First-principles data

r2SCAN on HSE06 geometries run on alpha-quartz SiO2 (P3221), Zr on Si's site next to interstitial K, charge 0, spin 1/2, about C1 symmetry, nucleus: O with 1 Si at 1.58 Å, 1 Zr at 2.02 Å and 1 K at 2.58 Å, 2.02 Å from the atom with the most spin (remark: this charge is never the stable one) finished: quadrupole coupling eQVzz/h of ¹⁷O = -2.96 MHz, net spin on the atom (in its Voronoi cell) = 0.044 electrons
DD-r2SCAN run on sinoite (Si2N2O), point defect P_{Si}, overall spin moment 1 μB when the defect charge is -2, 0 μB when it is -3, metastable arrangement when it is -2 (remark: it has rearranged away from the named sites; one charge is never the lowest (negative U)) finished: transition level above valence band (-2/-3) = 6.66 eV, transition level below conduction band (-2/-3) = 1.38 eV
LAK on r2SCAN geometries run on amorphous In-Ga-Zn oxide (In:Ga:Zn = 1:2:1), O atom (bonded to 2 In, 1 Ga and 1 Zn; 3.15 Å from the defect) at interstitial H (charge +1; as a hydroxyl; nearest metals Ga at 2.4 Å, Ga at 2.8 Å, Ga at 2.8 Å, Zn at 2.8 Å and Ga at 2.9 Å) (remark: such values missed their lab check; a learned potential made the glass; includes a lasting rearrangement of the glass) finished: quadrupole coupling C_Q of ¹⁷O = -1.48 MHz
HSE06 (relaxed in HSE06) + transition-state theory with r2SCAN prefactors run on O vacancy in amorphous In–Sb–O with a cation ratio In:Sb of 5:1, site-averaged value (remark: a learned potential made the glass; not checked against measurements) finished: log10 of the lowest-barrier hop's rate per second (charge +2, the vacancy moves, at 100 °C) = 5.8, log10 of the lowest-barrier hop's rate per second (charge +2, the vacancy moves, at 250 °C) = 7.8, log10 of the lowest-barrier hop's rate per second (charge +2, the vacancy moves, at 400 °C) = 9.0
r2SCAN+rVV10 run on a single Sb adatom at an A step (with a square microfacet) of Co(0001) (remark: not checked against measurements) finished: adsorption energy at the step's foot, from the free atom (negative if bound) = -4.670 eV
r2SCAN on r2SCAN+rVV10 geometries run on bare C54-TiSi2(001), C atom (bonded to 3 H and C; one of 8 alike) of intact adsorbed Ta(NtBu)(NEt2)3, coverage 0.64 per nm² (remark: the thin slab distorts; the surface is metastable, as it has a lower form; partly dissociated, with a bond stretched by over 18%; at best metastable, as a reacted form is lower; a bond of the surface opens) finished: Bader charge of C (ground state) = -0.04 e, range of the initial-state C 1s shifts over the like atoms (highest less lowest) = 0.52 eV
PBEsol on HSE06 geometries run on monoclinic HfO2 (P21/c), Ta on Hf's site next to Zr on Hf's site, charge -1, spin 1, about C1 symmetry, nucleus: Hf with 7 O at 2.06 to 2.25 Å, 3.39 Å from the atom with the most spin (remark: hardly checked against measurements for such a metal; the isotropic part lacks core polarization) finished: isotropic ¹⁷⁷Hf hyperfine coupling a = 10.2 MHz, axial ¹⁷⁷Hf hyperfine coupling b (A∥ = a + 2b) = -0.20 MHz
RPA@PBEsol//r2SCAN+rVV10 run on AlN(0001), with three F for every four top Al atoms, after replacing 3.0 N per nm² by 3 F each, reaction N(surface) + 3 HF(g) → 3 F(surface) + NH3(g), 1.00 nm² cell (remark: not checked against measurements; a rebuilt layer, which a real surface needn't reach; the polar slab has an unscreened field) finished: mean reaction energy (from zero up to this coverage) = -4.36 eV
r2SCAN on HSE06 geometries run on wurtzite GaN, Tc substituting for Ga, charge +1, spin 1/2, about Cs symmetry, nucleus: Ga with 4 N at 1.93 to 1.98 Å, 3.15 Å from the atom with the most spin, mean of 4 alike finished: quadrupole coupling eQVzz/h of ⁶⁹Ga = 14.4 MHz, net spin on the atom (in its Voronoi cell) = 0.004 electrons
r2SCAN-D4//ωB97X-D3(BJ) run on the gas-phase oxidative addition PtCl2(CO)2 + SiHCl3 → PtH(SiCl3)Cl2(CO)2 (remark: the same calculation in ωB97M-V missed its lab check on activation energies) finished: activation enthalpy at 298 K (from separated reactants, singlet path) = 117.2 kJ/mol
DFT-HSE06 run on diamond-cubic Ge, S_{Ge}-Va_{Ge} pair, at the measured lattice, charge +1, spin 1/2, about Cs symmetry, nucleus: Ge with 3 Ge at 2.47 to 2.54 Å, 3.52 Å from the atom with the most spin, mean of 2 alike (remark: probably depends on the cell's size; sensitive to the k-mesh; the isotropic part lacks core polarization) finished: principal ⁷³Ge hyperfine value (smallest in size) = -35.0 MHz, principal ⁷³Ge hyperfine value (middle in size) = -36.0 MHz, principal ⁷³Ge hyperfine value (largest in size) = -41.6 MHz
HSE06-D3(BJ)//r2SCAN+rVV10 run on bare rutile GeO2(110) slab, etch step COF2(g) → COF (on 1 O) + F (on 1 Ge) (COF2 breaking its C-F bond), periodic slab with a lateral area of 1.07 nm² (remark: sensitive to the slab's thickness) finished: calculated gap of the thin slab with its surface states (before the step) = 3.49 eV, highest occupied level of the slab (before the step, relative to vacuum) = -9.17 eV, lowest unoccupied level of the slab (before the step, relative to vacuum) = -5.68 eV, calculated gap of the thin slab with its surface states (at the transition state) = 3.53 eV, calculated gap of the thin slab with its surface states (with the products adsorbed) = 3.53 eV
r2SCAN+rVV10 run on clean Al(111), band of the antisymmetric Si-C stretch of CH3 bonded to Si (one mode per cell) at the reacting site after the step SiMe3* → SiMe2* + Me* (earlier: SiMe3(NMe2) dissociates at its bond to NMe2), lateral cell size 1.1 nm² (remark: the product may have lower forms) finished: mean length of the stretching bonds = 1.920 Å, Cartesian force constant between the bond's two atoms (along the bond) = 10.6 eV/Å²
r2SCAN + Kubo-Greenwood on PBEsol geometries run on RuAl (Pm-3m), randomly distributed Al vacancies, Mott two-current model, 6.1 in every 100 lattice sites, equivalent to 12% of Al sites, spins initialized ferromagnetically, lattice vibrations neglected, direction-averaged (remark: spin mixing could raise it; this functional tends to overestimate metals' moments; relaxed without spin) finished: residual resistivity = 43.1 μΩ cm, residual resistivity per defect concentration = 7.0 μΩ cm per % of sites
RPBE at r2SCAN's lattice run on zincite (ZnO), Ag_{Zn}-Si_{Zn} pair, C1 geometry, q = +2 finished: mean distance from Si to 4 O neighbours (for the defect's Si) = 1.664 Å
scalar-relativistic CCSD(T) run on pair of neutral Fe and W atoms in vacuum, lowest state identified, atoms colliding head-on, vs. initial relative kinetic energy (remark: not checked against measurements; lacks spin-orbit coupling, which matters here; less sure, as one determinant describes the pair poorly) finished: distance of closest approach (at 10 eV) = 1.416 Å, distance of closest approach (at 100 eV) = 1.039 Å